DFT results

Q: What does HSEsol give for trigonal CrO6RaSe (No. 149) (at a pressure of 6 GPa)?
A: The magnetization M is 0.22 μB/atom.

Q: What does PBEsol give for tetragonal Fe4Mn4Pd (No. 139) (remark: doubtful)?
A: The magnetization M is 0.40 μB/atom.

Task: estimate the PBEsol result for MnCu2TeO6 (R3).
Answer: magnetization M 0.29 μB/atom

Task: estimate the r²SCAN result for Ti8CoPd3 (P4/mmm) (+3% biaxial strain in the (110) plane).
Answer: magnetization M 0.05 μB/atom

Task: estimate the r²SCAN result for monoclinic FeNi2Se4 (No. 12) (uud state).
Answer: magnetization M 0.01 μB/atom

Q: What does MGGAC give for tetragonal HfMn2Ta (No. 141)?
A: The magnetization M is 0.12 μB/atom.

Task: estimate the r²SCAN result for TiNi4Pt5 (P4/mmm) (remark: doubtful).
Answer: magnetization M 0.51 μB/atom

Task: estimate the WC result for cubic AlCoPtZr (No. 216) (constrained to the TiCoPtAl lattice).
Answer: magnetization M 0.25 μB/atom

Q: What does AM05 give for monoclinic O6RuScSr2 (No. 12)?
A: The magnetization M is 0.26 μB/atom.

Task: estimate the MS-B86bl result for MnCuZn6 (Fm-3m) (remark: not the ground state).
Answer: magnetization M 0.35 μB/atom

In the lab, LaFeO3 (orthorhombic perovskite, Pnma) shows a saturation moment per atom of 0.0088 μB (single crystal, in a saturating field, weak ferromagnetic moment of canted antiferromagnet, bulk).
Task: estimate the HSE12s result for LaFeO3 (R-3c) (spins up-down-up-down).
Answer: magnetization M 0.00 μB/atom

Task: estimate the PBE result for monoclinic As3Co2Sr2 (No. 12).
Answer: magnetization M 0.01 μB/atom

Q: What does LDA give for CrMnPt6 (P4/mmm)?
A: The magnetization M is 0.82 μB/atom.

Q: What does PBEsol give for tetragonal CrCs2F5 (No. 123) (constrained to the Cs2MoF5 lattice)?
A: The magnetization M is 0.00 μB/atom.

Experimentally, BiCrO3 (C2/c) has a saturation moment per atom of 0.01 μB (in a saturating field, approximate weak net moment of antiferromagnet, below 120 K).
Q: What does PBEsol give for rhombohedral BiCrO3 (No. 161) (remark: not the ground state)?
A: The magnetization M is 0.60 μB/atom.

Task: estimate the r²SCAN result for sigma-Ni2P2O7 (P21/c) (remark: not the ground state).
Answer: magnetization M 0.36 μB/atom

Q: What does HSE06 give for Ta4CoFe3 (P4/mmm)?
A: The magnetization M is 0.62 μB/atom.

Task: estimate the MS-PBEl result for Mn2C (Pnnm) (+1.6% uniaxial strain along [010]).
Answer: magnetization M 1.67 μB/atom

Q: What does rVV10 give for orthorhombic Br2Cr2OTe (No. 59) (at a pressure of 1 GPa)?
A: The magnetization M is 1.03 μB/atom.

Task: estimate the r²SCAN result for tetragonal BaCu2FeS4 (No. 121).
Answer: magnetization M 0.51 μB/atom

Q: What does PBEsol give for monoclinic CrMg2N3 (No. 15)?
A: The magnetization M is 0.17 μB/atom.

Q: What does r²SCAN give for NpCuSbO (P4/nmm)?
A: The magnetization M is 0.84 μB/atom.

Task: estimate the AM05 result for Nb3Fe (P4/mmm).
Answer: magnetization M 0.12 μB/atom

Q: What does r²SCAN give for orthorhombic Fe8MnNi3 (No. 47) (at a pressure of 5 GPa)?
A: The magnetization M is 2.34 μB/atom.